Calculated properties

Within RPBE//rev-vdW-DF2, the reaction N2H4* → NH2NH* + H* on Rh(211) precovered with 1.7 (EtCp) per nm² (1.78 nm² cell) (remark: the clean surface's cell may differ in width) is found to have a transition-state energy relative to that on the clean surface, both referenced to the gas phase of 0.32 eV.